- dried a-SiO2 slab with a free OH coverage of 1.4 nm⁻² and strained Si exposed at the surface, surface O atom (bonded to H and Si, and to Al of the adsorbate; 0.4 Å below the adsorbate-free surface's top heavy atom) beside intact adsorbed AlMe2(OiPr), surface concentration Γ = 0.69 nm⁻²: r2SCAN on r2SCAN+rVV10 geometries (remark: one small patch, and a learned potential made the glass; the surface is metastable, as it has a lower form; at best metastable, as a reacted form is lower) ground-state q_Bader(O) -1.51 e, final-state partial charge on O from Bader analysis, including the charge of the core hole -0.91 e
- alpha-Al2O3, Mg-H pair (Mg_{Al}–H_{i}), charge 0, atom: O with 3 Al at 1.81 to 1.93 Å and 1 Mg at 1.87 Å, 1.9 Å from the defect: r²SCAN O Bader charge q (ground state) -1.65 e, shift in the QTAIM atomic charge of O from its value in the defect-free crystal 0.02 e
- ZnGaInO4 (P2/m, No. 10), Hf-O pair (Hf_{In}–O_{i}), Ga and Zn in ordered rows, defect charge +1, In site: In–O 2.17–2.23 Å (×6), and O site: O–Ga 1.94 Å (×1), O–In 2.21–2.23 Å (×3): r²SCAN Bader partial charge q on one oxygen atom lying 1.1 Å from the defect center -0.70 e, Bader partial charge q on one oxygen atom lying 2.1 Å from the defect center -0.70 e, average Bader charge of 2 O atoms 2.2 Å from the defect center -1.30 e, average Bader charge of 2 O atoms 2.3 Å from the defect center -1.30 e, Bader partial charge q on one gallium atom lying 3.0 Å from the defect center 1.96 e, average Bader charge of 2 O atoms 3.1 Å from the defect center -1.29 e
- hydroxylated m-HfO2(-111) with terminal and bridging OH coverages of 2.3 and 2.3 nm⁻², O atom (bonded to H and C; accepting an H bond from O) of intact adsorbed hexafluoroacetylacetone (enol), surface concentration Γ = 0.76 nm⁻²: r2SCAN on r2SCAN+rVV10 geometries (remark: at best metastable, as a reacted form is lower; a bond of the surface opens) ground-state q_Bader(O) -1.18 e, final-state partial charge on O from Bader analysis, including the charge of the core hole -0.79 e, adsorbate Bader electron gain in the core-hole state (overstates charge transfer) 0.21
- monoclinic ZrO2 (P21/c), Al on Zr's site next to a vacancy of O, charge -1, on the O site with 4 Zr at 2.15 to 2.27 Å, atom: O with 1 Al at 1.99 Å and 3 Zr at 2.16 to 2.56 Å, 2.0 Å from the defect: r²SCAN (remark: the vacancy's electrons may be shared out unevenly) O Bader charge q (ground state) -1.47 e, shift in the QTAIM atomic charge of O from its value in the defect-free crystal -0.11 e
- bare C54-phase TiSi2(001), O atom (bonded to H and O) of intact adsorbed H2O2, surface concentration Γ = 0.64 nm⁻²: r2SCAN on r2SCAN+rVV10 geometries (remark: the thin slab distorts; the surface is metastable, as it has a lower form; at best metastable, as a reacted form is lower) ground-state q_Bader(O) -0.61 e, final-state partial charge on O from Bader analysis, including the charge of the core hole -0.59 e, adsorbate Bader electron gain in the core-hole state (overstates charge transfer) 1.02
- ordered Hf0.5Zr0.5O2 (Pc, No. 7), C-N pair (C_{O}–N_{O}), orthorhombic (polar), alternating (001) atomic layers of Hf and Zr, defect charge +1, site 1 bond lengths O–Hf 2.12–2.24 Å (×2) and O–Zr 2.15–2.26 Å (×2), site 2 bond lengths O–Hf 2.13–2.25 Å (×2) and O–Zr 2.13–2.26 Å (×2): r²SCAN average Bader charge of 3 O atoms 3.1 Å from the defect center -1.33 e, average Bader charge of 2 Hf atoms 3.1 Å from the defect center 2.62 e, Bader partial charge q on one oxygen atom lying 3.5 Å from the defect center -1.36 e, Bader partial charge q on one oxygen atom lying 3.7 Å from the defect center -1.35 e, Bader partial charge q on one oxygen atom lying 4.5 Å from the defect center -1.35 e, Bader partial charge q on one oxygen atom lying 5.1 Å from the defect center -1.30 e